[r2SCAN] KCaC2O6 in C2/c: bulk resistivity times mean free path along the axis where the product is largest = 253 ×10⁻¹⁶ Ω m², current spin polarization = -100 %
[r2SCAN] Zn2CuSc in Cmcm: bulk resistivity times mean free path along the axis where the product is largest = 16.5 ×10⁻¹⁶ Ω m²
[r2SCAN] Mg2ZnIn2 in Amm2: bulk resistivity times mean free path along the axis where the product is largest = 10.4 ×10⁻¹⁶ Ω m²
[r2SCAN] In2ZnAgBa in Imm2: bulk resistivity times mean free path along the axis where the product is largest = 19.7 ×10⁻¹⁶ Ω m²